Calculated properties

Iron diffusion by exchange with a vacancy in Os (osmium) [P63/mmc] (on the Os sublattice, in a pair with one Os vacancy) was studied in r²SCAN (remark: not checked against measurements), where its E_m in the (001) plane equals 2.93 eV, its upper-bound activation energy for migration in three dimensions equals 3.02 eV, its peak energy of the highest impurity–vacancy exchange step, measured from the most strongly bound impurity–vacancy pair equals 1.37 eV and its solute–vacancy binding energy (positive = attractive) equals 0.16 eV.